DFT results

Formula; Case; Method; r(Te-Cl) [Å]; r(Te-N) [Å]; Angle Cl-Te-N [degrees]
gaseous TeCl(NEt2); name: chloro(diethylamido)tellurium; ωB97X-D3(BJ); 2.368; 1.957; 102